{"compound": "h-BN", "space_group": "P6_3/mmc", "system": "V_B–N_B complex, at the measured lattice, charge +1, spin 1, about C2v symmetry, nucleus: B with 3 N at 1.43 to 1.47 Å, 2.51 Å from the atom with the most spin, mean of 2 alike", "method": "HSE06", "remark": "in a test radical the isotropic part was over 25% off the all-electron value", "isotropic component of the boron-11 hyperfine interaction [MHz]": -1.31, "¹¹B anisotropic hyperfine constant b (A∥ = a + 2b) [MHz]": -0.53}